Calculated properties

transition-state theory on optB88-vdW//r2SCAN+rVV10 gives the reaction O-H* + MoO2Cl2 → O-MoO2Cl* + HCl at a full inhibitor layer of benzotriazole (bound by benzotriazole + OH* → C6H4N3* + H2O; 2.1 per nm²) on a-SiO$_2$ with an OH site density of 4.1 sites/nm² (1.45 nm² supercell, gas pressure 10 Pa) (remark: not checked against measurements; one patch of a glass that a learned potential made; the slab has a lower form; with estimated vibrations) a Arrhenius activation energy of the reaction from the adsorbed state (400 °C) of 1.36 eV, a log10 of the rate constant of the reaction from the adsorbed state in s⁻¹ (400 °C) of 3.1, a log10 of the reverse rate constant in s⁻¹ (400 °C) of 9.9, a Arrhenius activation energy of desorption of the gaseous product (400 °C) of 0.47 eV, a log10 of the rate constant of desorption of the gaseous product in s⁻¹ (400 °C) of 11.6 and a log10 of the reaction probability per collision (400 °C) of -5.7.